Calculated properties

| Formula | Symmetry | System | Theory | Remark | Paramagnet's Seebeck coefficient at 600 K by DMFT [μV/K] |
|---|---|---|---|---|---|
| Heusler Co2MnSn | - | double counting: fixed, bands: r2scan, kelvin: 600 | r2SCAN+DMFT at 600 K with a fixed double counting, paramagnetic, with an assumed rate for phonons | sensitive to the assumed scattering | -33 |
| V7Fe17Ga4Al4 | I4mm | - | r2SCAN+DMFT at 600 K with a fixed double counting, paramagnetic, with an assumed rate for phonons | sensitive to the assumed scattering | 41 |
| trigonal CoFe3Si4 | P3 | double counting: fixed, bands: r2scan, kelvin: 600 | r2SCAN+DMFT at 600 K with a fixed double counting, paramagnetic, with an assumed rate for phonons | sensitive to the assumed scattering | -45 |